Calculated properties

When RbCuTe$_3$ [P$\bar{1}$] is calculated with r²SCAN+rVV10, the shear modulus is 11 GPa and the Young's modulus is 29 GPa.